InAl4BP6 (P3m1, no. 156) by HLE17 => electron effective mass 0.17 electron masses